Calculated properties

| Compound | Symmetry | System | Functional | Computed minimum direct band gap [eV] |
|---|---|---|---|---|
| C4H11NO2Se | Pmn21 | on the lattice of C4H11NO2S | DFT (LDA) | 4.201 |